| formula | system | functional | remark | activation energy of the vacancy hop relative to Ta's own (barrier difference less binding) [eV] |
|---|---|---|---|---|
| bismuth in place of an tantalum atom in amorphous Cu50Ta50 | unweighted average over sites | PBEsol on r²SCAN geometries | the same calculation in r2SCAN missed its lab check; a learned potential made the glass; some hops end in hardly any well; only 2 sites gave a value; sites were chosen for an easy hop of the host's atom | -0.89 |